LAK on r²SCAN geometries predicts that a Ga atom (with a share of the trapped electrons; neighbours O at 1.89, 1.90 and 1.95 Å; nearest metal Zn at 2.50 Å; 1.47 Å from the defect) at an O vacancy (charge 0; the missing O was bonded to 1 Ga and 2 Zn; nearest metals Ga at 1.5 Å, Zn at 1.5 Å, Zn at 2.2 Å, Ga at 3.2 Å and Ga at 3.6 Å) in amorphous InGaZnO4 (remark: such values missed their lab check; a learned potential made the glass) has a ⁷¹Ga quadrupolar coupling constant C_Q of -20.1 MHz and a quadrupolar asymmetry of 0.43.